Simulation summary

RaSrSTe (R3m) / r²SCAN / low-frequency dielectric constant 12
MgZr3 (I4/mmm) / r²SCAN (remark: doubtful) / average v_F 2.450 10⁵ m/s
Al3PAs2 (Imm2) / GFN1-xTB (tight binding) / lowest zone-center optical phonon frequency (negative if imaginary) 67.68 cm⁻¹
K5H4Br (Immm) / r²SCAN / formation energy -0.6 eV/atom
CsScS2O8 (P-3m1) / DFT-LDA (remark: doubtful) / directionally averaged hole effective mass (harmonic mean) 2.876 m₀
CrPb2 (P6_222) / HSE (remark: not the ground state) / atomic volume 26 Å^3/atom
PbZn3Te2Se2 (Cmm2) / GGA-PBEsol (remark: doubtful) / low-frequency dielectric constant 16
CsAgSeF6 (P312) / r2SCAN0 / calculated energy band gap 6.5 eV
MoIr2 (Cmcm) / optB88-vdW / formation energy -0.3 eV/atom
BaNb2O6 (Pbam) / r²SCAN / CBM effective mass 1.00 m₀
ScMoSnN (P-3m1) / PET-OMAD-S (machine-learned potential) / compression modulus 132 GPa
In4AsP3 (Pm-3m), -2% [110] uniaxial strain / OFR2 / atomic volume 21 Å^3/atom
SrMgZnGa2 (I-4m2), P = 3 GPa / GGA-PBEsol / lowest zone-center optical phonon frequency (negative if imaginary) 97.02 cm⁻¹
LiLaS2 (R3m) / TASK / calculated direct band gap 3.595 eV
TiWN (P31m) / r²SCAN / phonon-limited basal-plane resistivity at 300 K 56.10 μΩ·cm / c-axis electron-phonon resistivity at 300 K 27.49 μΩ·cm / dimensionless electron–phonon coupling λ_el-ph 0.446 / electron mean free path at 300 K 4.200 nm
Mg3CaO4 (Cmmm) / HSE06+BSE / real part of the complex refractive index at 589 nm with excitonic effects 1.889
Mn3PdPt2Ni6 (C2/m) / WC / magnetization M 1.2 μ_B/atom
NbRh3Ga2 (P4/mmm) / GGA-PBEsol / lowest zone-center optical phonon frequency (negative if imaginary) 96.33 cm⁻¹
Ge2Si (Imma) / HSE / atomic volume 22 Å^3/atom
P8SeS3 (Cm) / PET-MAD-S 1.6+D3(BJ) (machine-learned potential) / atomic volume 20 Å^3/atom
W2MoNi (P4/mmm) / GGA-PBEsol (remark: without LO-TO splitting) / maximum zone-center phonon frequency (no LO-TO splitting) 257 cm⁻¹
LaPdGa2Si (Imm2) / WC (remark: doubtful: it includes the strain energy of another functional's geometry) / formation energy -0.8 eV/atom
VNi (P2/m), in the VRh lattice / GGA-PBEsol / average DOS within approximately ±0.4 eV of the Fermi level 1.357 states/eV per atom / maximum zone-centre phonon frequency ω_max of the modelled cell 239.4 cm⁻¹
In3Ga3Sb2P4 (Cm) / r2SCAN+SOC (remark: doubtful: it includes the strain energy of another functional's geometry) / mixing energy relative to InGaP2 and InGaSb2 in the Cm structure 47.55 meV atom⁻¹
MgPdTe (F-43m) / GGA-PBEsol / compression modulus 86 GPa
SrCuZn2Sn (Imm2), on the lattice of SrAuZn2Sn / r2SCAN+rVV10+SOC / average DOS within approximately ±0.2 eV of the Fermi level 0.449 states/eV per atom
Fe3GeAl2 (P4/mmm) / GGA-PBEsol / atomic volume 11 Å^3/atom
Hf4Cr (I4/m) / HSE / average DOS within approximately ±0.2 eV of the Fermi level 0.646 states/eV per atom / polycrystalline shear modulus in the Voigt-Reuss-Hill approximation 51.22 GPa / Hill-averaged Young's modulus 133.3 GPa / c11 179.8 GPa / c12 79.76 GPa / c13 62.43 GPa
MoCoAl5 (P4/mmm) / optB88-vdW / calculated energy band gap 0.0 eV
ZrNbMoN3 (P6_322) / GGA-PBEsol / compression modulus 314 GPa
Ba4Ge3O10 (I4/mmm), -0.75% [110] uniaxial strain / r²SCAN / energy difference ΔE with respect to the unstrained lattice 0.609 meV atom⁻¹ / uniaxial stress σ (positive in tension) -1.985 GPa
Sr4PbTeSe4 (I4/m) / r²SCAN / ε_∞ (isotropic average) 6.517 / zero-frequency electronic refractive index (directional average) 2.553 / birefringence n_∥ − n_⊥ relative to the optic axis 0.454